{"compound": "Al2SiO5 on (0001)-oriented GaN", "system": "interstitial H (charge -1; 4.9 Å into the GaN from the interface at the N face (000-1) of GaN; nearest its centre are H at 0.0 Å, Ga at 1.8 Å and Ga at 1.8 Å) in a stack", "method": "PBEsol on HSE06 geometries", "remark": "atoms' shifts narrowly missed their lab check; one small model of the interface", "initial-state ΔBE(Ga 2p) due to the defect (avg. of 2 atoms, 1.8 Å from defect center) [eV]": -0.69, "initial-state Ga 2p BE with the defect minus that without it, for one atom 1.9 Å from the defect center [eV]": -0.64, "initial-state ΔBE(N 1s) due to the defect (avg. of 2 atoms, 2.3 Å from defect center) [eV]": -0.55, "defect-induced N 1s core-level binding energy shift (initial-state approximation, mean of 3 atoms at 2.4 Å from the defect centre, lower-valued of 2 groups there) [eV]": -0.76, "defect-induced N 1s XPS binding energy shift in the initial-state approximation for the one atom of the higher-valued of 2 types located 2.4 Å from the center of the defect [eV]": -0.46, "initial-state Ga 2p BE with the defect minus that without it, for one atom 2.6 Å from the defect center [eV]": -0.34}